Computed values

When the reactant complex of the gas-phase ligand exchange NbH3Cp2 + AlCl3 → NbH2Cp2Cl + AlHCl2 (spin-zero state) is calculated with ωB97X-D3(BJ), the Al-H bond distance (bond that forms during the reaction) is 1.68 Å and the MBO of the Al–H bond that forms in the reaction is 0.36. We ran ωB97X-D3(BJ) on the gas-phase conversion of AlHF<sub>2</sub> to AlH<sub>2</sub>F via protonolysis by H<sub>2</sub> with release of HF and found that its length of the newly formed Al–H bond in the first product is 1.58 Å, its Mayer bond order of the first product's new aluminum–hydrogen bond is 0.96, its q_Al (Hirshfeld, product 1) is 0.61 e, its length of the newly formed H–F bond in the second product is 0.93 Å and its MBO of the newly formed H–F bond in product 2 is 0.97.